Calculated properties

| Crystal | Space group | System | Theory | Remark | Result |
|---|---|---|---|---|---|
| Ga₂STe₂ | Imm2, No. 44 | -1.5% biaxial strain in the (100) plane | HSE06 | doubtful: two programs disagree under PBEsol | minimum first-shell distance around Ga 2.220 angstrom; maximum first-shell Ga–neighbour separation r_max 2.220 angstrom |
| Ga₂Al₄P₅As | Cm, No. 8 | - | r²SCAN | - | minimum first-shell distance around Ga 2.357 angstrom; maximum first-shell Ga–neighbour separation r_max 2.426 angstrom |
| MgGa₂SSe₃ | P1, No. 1 | -1% uniaxial strain along [001] | HSE06 | doubtful: two programs disagree under PBEsol | minimum first-shell distance around Ga 2.293 angstrom |
| wolframite-type GaTaO₄ | - | - | HSE06 | - | minimum first-shell distance around Ga 1.957 angstrom; maximum first-shell Ga–neighbour separation r_max 2.045 angstrom |
| In₂Al₂Ga₂Te₅Se | Cm, No. 8 | - | HSE06+D3 | - | minimum first-shell distance around Ga 2.429 angstrom; maximum first-shell Ga–neighbour separation r_max 2.688 angstrom |
| InGaSTe | Ima2 | at 6 GPa | r²SCAN | doubtful | minimum first-shell distance around Ga 3.095 angstrom |
| alpha′-Ga₂S₃ | Cc, No. 9 | - | HSE06 | - | minimum first-shell distance around Ga 2.199 angstrom; maximum first-shell Ga–neighbour separation r_max 2.333 angstrom |
| indium gallium aluminum selenide (InGaAl₄Se₆) | Cm, No. 8 | - | HSE06+D3 | - | minimum first-shell distance around Ga 2.490 angstrom; maximum first-shell Ga–neighbour separation r_max 2.506 angstrom |